Simulation summary

[r²SCAN] Y14Al19B6 [P-3m1]: ρ = 4.08 g/cm3, cohesion energy = 4.71 eV/atom, Fermi-level density of states = 0.478 per eV per atom
[r²SCAN] Zr₂CuSb₃ [P-4m2, #115]: solar absorptivity of a planar surface = 49 %, plasmonic quality factor −ε_1/ε_2 at 633 nm = 0.00, reflectivity at 633 nm = 46 %, visible light transmittance of a film 10 nm thick = 31 %, ΔR between polarizations at 633 nm = 0 points, intermediate principal plasma energy normalized to the largest = 1
[PBE] sodium bismuth tetrafluoride (NaBiF₄) [P4/mmm, #123]: calculated band gap = 3.72 eV
[time-dependent LDA] Mo₃B₂ [Cmmm, #65]: TDDFT principal electron energy-loss peak position = 25.9 eV
[r2SCAN+rVV10] CuSi2P3 [Cc]: decomposition energy ΔE_d (compound minus competing phases) = -103 meV atom⁻¹
[PBEsol, Reuss's bound at 300 K] Rb₂Sr(TeO₃)₂ [R-3, #148]: Reuss-averaged bulk modulus at 300 K (PBEsol) = 29.3 GPa
[r2SCAN with spin-orbit coupling] NaBaBi [P6₃/mmc, #194]: E_g (r2SCAN+SOC) = 0.25 eV, topological bandgap E_g from r2SCAN = 0.25 eV
[r2SCAN, averaged at 300 K] Ca2CuZn2P3 [P63/mmc]: direction-averaged hole mass = 0.33 m_0
[r²SCAN] Cs3H(SH)2 [C2/m]: net magnetization = 0.00 μB/atom
[r2SCAN+rVV10, from the optical spectrum] Y₂BiI₂ [P-3m1, #164]: conduction-electron plasma energy = 2.95 eV
[r²SCAN] trirutile-type LiNbMoO₆: net magnetization = 0.00 μB/atom
[PBEsol, for the best-conducting or the mean polarisation] TiMoRe [P-3m1, #164], wavelength: 633, thickness: 10 (remark: above a zero of ε1 at 2.76 eV that is too damped to count): energy of the lowest-lying plasmon mode for the most conducting or the mean polarization = 11.05 eV
[r2SCAN+rVV10] Na4WO5 [P-1]: V/N = 11.7 Å³ per atom
[isotropic Eliashberg theory in r2SCAN] ThTc₂Si₂ [I4/mmm, #139]: superconducting transition temperature from isotropic Eliashberg theory = 4.5 K
[r2SCAN+rVV10] BaPb₂S₃ [C2/m, #12]: net magnetization = 0.00 μB/atom
[r²SCAN] Sr₅(AsO₄)₃Cl apatite (remark: without LO-TO splitting): ω_max(Γ) = 881 cm^-1
[r2SCAN+rVV10] ZnAlSbS [R3m, #160]: ρ = 4.19 g/cm3, decomposition energy ΔE_d (compound minus competing phases) = 81 meV atom⁻¹, cohesion energy = 3.35 eV/atom
[HSE06, on the structure from r2SCAN] LiTlC₄O₄ [I-4, #82]: high-frequency dielectric constant (HSE06) = 3.26
[r2SCAN+rVV10] Cs₂ScGaBr₆ [Fm-3m, #225]: ρ = 4.10 g/cm3, decomposition energy ΔE_d (compound minus competing phases) = 56 meV atom⁻¹, cohesion energy = 3.52 eV/atom
[r²SCAN] RbAlSi₂O₆ [Cc, #9]: net magnetization = 0.00 μB/atom
[r²SCAN] Li2PdBe [F-43m]: ΔH_f = -0.24 eV/atom
[r2SCAN+rVV10] Na₄ZnPCl₃ [P4/nmm, #129]: calculated Kane parameter E_p for the transition across the lowest direct bandgap = 0.00 eV
[r2SCAN+rVV10] AuSbTe [P-3m1, #164]: ΔH_f = -0.05 eV/atom
[PBEsol, with HSE06's band energies] tetragonal germanium(IV) oxide, carriers: electrons: acoustic phonon contribution to electron resistivity (to the nearest 5%) = 5 %, conduction-band density-of-states mass from the HSE06 band structure = 0.28 m_0
[HSE06] RbSbS₂ [C2/c, #15]: calculated band gap = 2.50 eV
[r²SCAN] Na2PdAs2 [Cmcm]: clamped-ion dielectric permittivity ε(∞) = 13.26
[r²SCAN] AgBiF₄ [P4/mmm, #123]: ρ = 7.16 g/cm3, cohesion energy = 3.56 eV/atom
[anisotropic Eliashberg theory in PBEsol] AlB₃ [R-3m, #166]: anisotropic Eliashberg T_c = 17.4 K
[HSE06] LiBeP [P63/mmc]: ΔH_f = -0.62 eV/atom
[r²SCAN] LiHf₂Re [Fm-3m, #225]: resistivity ρ at 300 K = 21.3 uOhm cm
[r²SCAN] Hf₂ZrSe₆ [P-31m, #162]: ρ = 6.38 g/cm3, decomposition energy ΔE_d (compound minus competing phases) = 0 meV atom⁻¹, cohesion energy = 5.29 eV/atom
[HSE06] Cs2TiO2F2 [Fmm2]: calculated band gap = 4.37 eV